* the reaction Ir(cod)(Cp)* → Ir(cod)* + (Cp)* on Ir(211), cod: 1,5-cyclooctadiene: rev-vdW-DF2 (remark: this method missed its lab check; an adsorbate's ring lies on the surface, and has nearly left its metal; the path may rise further; only an estimate, as no saddle converged) activation barrier relative to the adsorbed reactant 1.35 eV